First-principles data

Compound & Space group & System & Functional & Remark & Zero-phonon line (ZPL) for hole capture at q = 0 [eV] & Relaxation energy for hole capture in charge state 0 [eV] & Mean phonon energy ħω for hole capture at q = 0 [meV] & Classical barrier for nonradiative hole capture in charge state 0 [eV] & Emission peak energy for radiative hole capture in charge state 0 [eV] & Photoluminescence linewidth at 300 K for recombination of a valence-band hole with the defect in charge state 0 [eV] \\
\hline
Hg3Se2Cl2 & I213 & interstitial Hg & r2SCAN+rVV10 with HSE06 band edges & further charges may be stable & 2.00 & 0.67 & 14 & 0.66 & 1.33 & 0.45 \\